orthorhombic molybdenum trioxide (MoO3) [C222_1, No. 20]
functional: r2SCAN+D4
exfoliation energy: 28.9 meV/Å^2